{"compound": "monoclinic CoPd4", "space_group": "C2/m, #12", "method": "r²SCAN", "spin polarisation near the Fermi level [%]": -44.69, "max. atomic spin moment m_s [μ_B]": 2.236}
{"compound": "monoclinic SrZrPdTe3(0 1 0) surface", "space_group": "P21/m, #11", "system": "6.2 Å film", "method": "GGA-PBEsol", "surface energy γ [J m-2]": 0.76}
{"compound": "cubic MgTaRu2(1 1 0) surface", "space_group": "Fm-3m, #225", "system": "6.6 Å film", "method": "HLE17", "near-Fermi-level density of states (DOS, window half-width ≈ 0.2 eV) [states/eV per atom]": 0.762}
{"compound": "Zr3RuO", "system": "(110) film, about 9 Å thick (on the ordered crystal's own axes), with Hf for the outermost Zr", "method": "HSE06", "calculated VBM–CBM gap [eV]": 0.00}